Computed values

| formula | functional | shortest Sr-I distance (centre to ligand) [Å] | longest Sr-I distance (centre to ligand) [Å] | intrinsic atomic orbital charge on the central Sr [e] | Bader charge on the central Sr [e] | distance between the two central atoms [Å] |
|---|---|---|---|---|---|---|
| gaseous [SrI2]2 | PBE0-D3(BJ) | 2.985 | 3.303 | 1.66 | 1.55 | 3.819 |